| Compound | Symmetry | System | Functional | Electronic density of states near the Fermi level (within about 0.2 eV) [states/eV per atom] |
|---|---|---|---|---|
| D019 Ti3Sn | P63/mmc | (0001) facet, t_film = 9.4 Å | LDA | 1.470 |